- rhombohedral Al8AsP3Sb4 (R3m, no. 160), under uniaxial strain of +3% in the [11-20] direction, other dimensions fixed: PBEsol E_strain 7.583 meV per atom, stress along the uniaxial loading direction (positive for tension) 3.209 GPa
- cubic Rb3Bi (Fm-3m), +1.5% uniaxial strain along [111]: SCAN E_strain 0.771 meV per atom, stress along the uniaxial loading direction (positive for tension) 0.370 GPa
- trigonal Co5Pt2Cu (P3m1, no. 156), biaxially strained by +1% in the (0001) plane: PET-OMat-S (machine-learned potential) E_strain 3.073 meV per atom, average of the two in-plane principal stresses (tension taken as positive) 3.857 GPa
- rhombohedral Pb5Sn2S5Se2 (R3m, no. 160), biaxially strained by +1.5% in the (10-10) plane: PBE E_strain 3.159 meV per atom, average of the two in-plane principal stresses (tension taken as positive) 1.257 GPa